First-principles data

At the RPBE level, Cr incorporated on the Mo sublattice in moly disilicide (MoSi<sub>2</sub>) (space group I4/mmm) (remark: not checked against measurements) shows a formation energy above that of the most favorable Cr site, at the Mo-rich extreme where the formation energy of a native defect falls to zero of 1.78 eV, a formation energy above that of the most favorable Cr site, at the Si-rich extreme where the formation energy of a native defect falls to zero of 0.00 eV and a formation energy relative to the most stable Cr site, at the midpoint of the chemical potential range of 0.00 eV.
At the RPBE level, Cr incorporated on the Co sublattice in cobalt disilicide (CoSi<sub>2</sub>) (space group Fm-3m) (remark: not checked against measurements; it's magnetic in only some functionals) shows a formation energy above that of the most favorable Cr site, at the Co-rich extreme where the formation energy of a native defect falls to zero of 2.08 eV, a formation energy above that of the most favorable Cr site, at the Si-rich extreme where the formation energy of a native defect falls to zero of 1.17 eV and a formation energy relative to the most stable Cr site, at the midpoint of the chemical potential range of 1.63 eV.